Computed values

At the r2SCAN meta-GGA level, Cd2SbI [I-42d] shows a conduction-band effective mass of 0.11 m_0.
At the HSE06 hybrid DFT level, Zr4CdGa [I422] shows a density of states within about 0.2 eV of the Fermi energy of 0.649 states/eV per atom, a polycrystalline shear modulus in the Voigt-Reuss-Hill approximation of 45.66 GPa, a Young's modulus (Voigt–Reuss–Hill average) of 119.5 GPa, a c11 of 162.9 GPa, a c12 of 64.82 GPa and a c13 of 85.49 GPa.
At the rigid-ion Morse (force field) level, Sr₃Cr₂O₆ [#139] shows a mean atomic volume of 14.1 Å³/atom.
At the HSE06 hybrid DFT level, ordered CaS₀.₂Se₀.₈ [#71] shows a computed bandgap of 3.03 eV.
At the DFT (PBEsol) level, ordered Cd₀.₂₅Zn₀.₇₅Se₀.₇₅Te₀.₂₅ [#25] shows a mean atomic volume of 25.1 Å³/atom.
According to BEEF-vdW, AuFeO₂ [#166] has a net magnetization of 1.20 μB/atom.
According to DFT-LDA, BaPtCu [#187] has a density of states within about 0.2 eV of the Fermi energy of 0.393 states/eV per atom and an average band velocity magnitude at EF of 5.869 10⁵ m/s.
According to Stillinger-Weber (force field), Zn5SSe4 [R3m] (-1.2% biaxial strain in the (11-20) plane) has a strain energy per atom of 2.375 meV/atom and a mean in-plane stress (negative in compression) of -1.440 GPa.
At the AM05 level, Na₂HfF₆ [#162] (remark: doubtful: it includes the strain energy of another functional's geometry) shows an enthalpy of formation of -3.36 eV atom⁻¹.
At the DFT (PBEsol) level, ordered Al₀.₅Sc₀.₂₅Ga₀.₂₅N [#160] shows a crystallographic density Dx of 5.007 g/cc, an average nearest-neighbor distance ⟨dNN⟩ of 2.084 Å, a cell length a of 2.982 Å, a length of lattice vector c of 29.03 Å and an average Al-site bond length (6 nearest neighbors) of 2.069 Å.
According to HSE06 hybrid DFT, Ag₃TaS₂Te₂ [#5] has a computed bandgap of 1.26 eV.
According to DFT (PBEsol), pyrite-type ZnO₂ ((001)-plane biaxial strain: +2%) has a mean atomic volume of 9.8 Å³/atom.
According to r2SCAN meta-GGA, Ba₂SrPbTe₄ [#10] has a lowest ω_opt(Γ) (< 0 if imaginary) of 32.17 cm⁻¹, a mean clamped-ion dielectric constant of 6.856 and a long-wavelength refractive index n∞ averaged over polarisation directions of 2.619.
According to TM, HfCoNiSi₃ [#160] ((0001)-plane biaxial strain: +1%) has a mean atomic volume of 14.4 Å³/atom.
At the DFT (PBEsol) level, LiMgH3 [R3c] shows a mean atomic volume of 9.2 Å³/atom.
According to r2SCAN meta-GGA, AuSnSb [#156] (external pressure of 6 GPa) (remark: without LO-TO splitting) has a maximum zone-center phonon frequency (no LO-TO splitting) of 137 cm⁻¹.
At the PET-OMat-S (machine-learned potential) level, CoCuAg₈ [#65] (remark: not the ground state) shows a lowest ω_opt(Γ) (< 0 if imaginary) of 65.48 cm⁻¹.
At the MACE-MPA-0 (machine-learned potential) level, Al₂In₂NAsSb₂ [#42] (remark: doubtful: it relaxed to a cell whose proportions differ from the given one's by over 8%; without LO-TO splitting) shows a maximum zone-center phonon frequency (no LO-TO splitting) of 569 cm⁻¹.
At the r2SCAN meta-GGA level, MgTiCuIn [P4mm] shows a basal-plane ρλ of 15.92 10⁻¹⁶ Ω m² and a ρλ along the c-axis of 13.87 10⁻¹⁶ Ω m².
According to DFT (PBEsol), Ti₄AlGeN₂ [#187] has a mean atomic volume of 12.7 Å³/atom.
At the DFT-LDA level, CdAt2 [P42/nmc] shows a conduction-band effective mass of 0.11 m_0.
At the rMS-RPBEl level, HfNbMo₂N₄ [#10] (remark: doubtful: it includes the strain energy of another functional's geometry) shows an enthalpy of formation of -0.66 eV atom⁻¹.
At the OFR2 level, Mn₅Si [#65] (external pressure of 4 GPa) shows a computed bandgap of 0.00 eV.
According to SevenNet-0 (machine-learned potential), K3NaSe2 [P-4m2] has a c44 of 3.70 GPa, a Poisson's ratio (Voigt–Reuss–Hill average) of 0.361, an isotropic aggregate VP of 3.368 km/s, a transverse sound velocity vt of the polycrystalline aggregate of 1.573 km/s and a θD^el of 159.7 K.